Computed values

Q: What does PBE+D3(BJ) give for MgZnSnO<sub>4</sub> [Pmc2<sub>1</sub>, orthorhombic]?
A: The electron effective mass is 0.25 m0.

Q: What does DFT (LDA) give for Sb substituting for Ge in GeSi3 [Pmc21] (1 in 8) (remark: doubtful: it includes the strain energy of another functional's geometry)?
A: The ΔE<sub>sub</sub> is 1.01 eV.

Task: estimate the rev-vdW-DF2 result for a (110) slab of fluorite-type cobalt disilicide (5.6 Å film).
Answer: mean density of states in a window of roughly ±0.2 eV centred on E<sub>F</sub> 0.475 states/eV per atom

Task: estimate the DFT-PBEsol result for the (110) surface of HfTiN2 [P4/mmm] (8.8 Å film).
Answer: γ<sub>surf</sub> 1.58 J m⁻²

Task: estimate the HSE06@PBE result for the (100) surface of SnSiO4 [P-421m] (4.5 Å film).
Answer: valence band maximum below the vacuum level 9.30 eV

Task: estimate the DFT-PBE result for a neutral N vacancy defect (Vac<sub>N</sub>) (next to 1 Hf, 3 Ti and 2 Zr) in HfZrTi<sub>2</sub>N<sub>4</sub> [I-4m2, tetragonal] (32-atom cell, from the pure elements).
Answer: E<sub>form</sub> 2.78 eV

Q: What does DFT-PBEsol give for a (11-20) slab of FeCo<sub>5</sub> [P-6m2, hexagonal] (7.4 Å film)?
A: The mean nearest-neighbor separation is 2.365 Å, the film thickness (nucleus to nucleus) is 6.159 Å and the smallest interatomic separation is 2.347 Å.

Task: estimate the PBE+D3(BJ) result for a two-dimensional crystal of ordered SnS<sub>1.5</sub>Se<sub>0.5</sub> [Cm, monoclinic] (1 layer).
Answer: mean nearest-neighbor separation 2.604 Å, height difference Δz between the highest and lowest atoms 3.114 Å, a-axis length 3.700 Å and unit-cell edge length b 6.399 Å

Q: What does PET-MAD-S 1.6 (machine-learned potential) give for a (11-20) slab of InGaSbAs [P3m1, trigonal] (4.3 Å film)?
A: The γ<sub>surf</sub> is 0.34 J m⁻².

Task: estimate the r2SCAN+rVV10 result for S-site As (As<sub>S</sub>) (3-fold site) in Ag<sub>2</sub>Ta<sub>2</sub>S<sub>3</sub>Te<sub>3</sub> [Amm2, orthorhombic] (16.7% As).
Answer: mean density of states in a window of roughly ±0.4 eV centred on E<sub>F</sub> 0.227 states/eV per atom

Q: What does DFT-PBE give for the (001) surface of GeSiN2O [P21] (19.2 Å film)?
A: The valence band maximum below the vacuum level is 6.48 eV.

Task: estimate the DFT-PBEsol result for a (10-10) slab of MgPdO<sub>2</sub> [R-3m, rhombohedral] (5.3 Å film).
Answer: mean density of states in a window of roughly ±0.2 eV centred on E<sub>F</sub> 0.882 states/eV per atom